Simulation summary

Compound & System & Functional & Remark & Log10 of the uptake rate on oxidised Cu over that on SiO2 (150 °C) & Log10 of the uptake rate on oxidised Cu over that on SiO2 (250 °C) & Log10 of the uptake rate on oxidised Cu over that on SiO2 (350 °C) \\
\hline
native copper oxide, modeled as Cu2O(100) with 5.6 bridging OH groups per nm², versus amorphous SiO2 with 4.1 OH groups per nm² & initial uptake of (cyclopentadienyl)trimethoxohafnium with no inhibitor, at 10 Pa precursor & transition-state theory on optB88-vdW//r²SCAN+rVV10 (no better than guessing on published processes) & r2SCAN+rVV10 missed its lab check on sticking probabilities; first steps on ideal surfaces, not a film's selectivity; one patch of a glass that a learned potential made; the slab has a lower form; this approach missed its lab check on selectivity & 0.0 & 0.0 & -0.2 \\